Simulation summary

Formula; Case; Theory; Remark; Result
Ru(0001) (clean surface); "C atom (bonded to 3 H and C; one of 3 alike) of intact adsorbed tBuCOOH, surface concentration Γ = 0.99 nm⁻²"; r2SCAN ΔSCF on r2SCAN+rVV10 geometries; not checked against measurements; initial-state part of the C 1s shift (relative to C bonded to 3 H and C in gaseous tBuCOOH, after adding the adsorbate-free surface's work function) 0.92 eV
gas-phase reaction MoF4(OH) → MoF4 + OH; -; r2SCAN-D4//PBE0-D3(BJ); not checked against measurements; reaction enthalpy for bond cleavage at 298 K 354.7 kJ/mol
CH3CH2CH2CH2* → CH3CH2CH2CH* + H* on the Al-terminated θ-CuAl2(001) surface; -; rev-vdW-DF2; -; "stretched C-H bond length in the TS geometry (bond breaking) 1.79 angstrom; abs(ν_imag) at the TS, rigid slab 1000 cm-1; q_Bader(ads) at the TS -1.40 e; zero-point vibrational energy correction to the forward reaction barrier -0.17 eV"
NiSi(010) (clean surface, Pnma indexing, b = shortest axis); "surface Ni atom (bonded to 4 Si, and to C of the adsorbate; 0.3 Å above the adsorbate-free surface's top heavy atom; one of 2 alike) beside intact adsorbed W(CO)6, surface concentration Γ = 0.89 nm⁻²"; r2SCAN on r2SCAN+rVV10 geometries; "the thin slab distorts; the surface is metastable, as it has a lower form; a bond of the surface opens"; "ground-state partial charge on Ni from Bader analysis -0.18 e; Bader charge of Ni with the core hole (hole charge included) 0.11 e; CLS_max − CLS_min for Ni 2p3/2 over like atoms (initial state) 0.32 eV"
gas-phase EI fragmentation AsOBr + e⁻ → [AsO]⁺ + Br + 2e⁻; -; r2SCAN-D4//ωB97X-D3(BJ); not checked against measurements; thermochemical threshold Eth(0 K) 11.52 eV
breakup of the free negative ion SO(OH)⁻ into S(OH)⁻ and O fragments; -; ωB97M-V//ωB97X-D3(BJ); not checked against measurements; D(0 K) 4.39 eV
gas-phase dissociative electron attachment e⁻ + B(tBu)Cl2 → B(tBu)Cl + Cl⁻; -; ωB97M-V//ωB97X-D3(BJ); not checked against measurements; thermochemical threshold Eth(0 K) 1.72 eV
Mn at the Σ9 (221)[1-10] symmetric tilt boundary in face-centred cubic Cu; Cu-site substitution, solute areal density 2.61 nm⁻²; DFT (r2SCAN); -; "nearest-neighbour Mn–Cu spacing (minimum) 2.41 angstrom; net Bader charge of the Mn solute atom 0.77 e; expansion normal to the boundary relative to the clean boundary 0.04 angstrom; magnetic moment of the Mn solute 4.04 Bohr magnetons"